DFT results

Formula & Space group & System & experiment & Functional & Remark & Result \\
\hline
cubic TiIrZnGa & F-43m & (110) surface, 8.6 Å slab & - & MS-PBEl & - & theoretical energy gap 0.0 eV \\
hexagonal ZnTe & P6₄22 & Au substituting for Zn, on 1 of 12 sublattice sites & undoped ZnTe (sphalerite, F-43m): band gap = 2.2 eV & HSE06 hybrid DFT & - & theoretical largest gap near EF 0.976 eV; theoretical energy separation between the highest filled and lowest empty states 0.000 eV \\
tetragonal WMo₂O₆ & P4₂/mnm & (100) surface, 7.4 Å slab & - & DFT (PBEsol) & - & density of states within about 0.2 eV of the Fermi energy 0.410 states/eV per atom \\
hexagonal Si₃C & P-6m2 & P substituting for C, on 1 of 8 sublattice sites & - & GFN1-xTB (tight binding) & - & density of states within about 0.4 eV of the Fermi energy 0.217 states/eV per atom \\
trigonal Y₂RhZn₆ & P-3m1 & (11-20) surface, 5.6 Å slab & - & DFT-LDA & - & density of states within about 0.2 eV of the Fermi energy 0.648 states/eV per atom \\
trigonal ordered In₀.₅Ga₁.₅NAs & P3m1 & (11-20) surface, 3.6 Å slab & - & DFT (PBEsol) & - & E_vac − E_CBM 3.6 eV \\
tetragonal Ca₄YSe₅ & I4/mmm & neutral Ca-site vacancy (site 2 of 2), cell size N_atoms = 30 & - & SOGGA & - & density of states within about 0.4 eV of the Fermi energy 0.103 states/eV per atom \\
triclinic In₄Ga₃Te₆Se & P-1 & neutral Te-on-Ga antisite defect (site 1 of 2), 28 atoms per supercell, pure elements as reference & - & HSE06 hybrid DFT & doubtful: it includes the strain energy of another functional's geometry & E_f 0.9 eV \\